Calculated properties

1. Li4Zr3S8 (P4132), element: S: r2SCAN, initial state alone mean initial-state estimate of the S 2p3/2 binding energy 159.47 eV, range of the initial-state estimates of S 2p3/2 over the sites 0.29 eV
2. Zn3P2S8 (P-4n2), element: S: r2SCAN, initial state alone mean initial-state estimate of the S 2p3/2 binding energy 160.52 eV, range of the initial-state estimates of S 2p3/2 over the sites 0.53 eV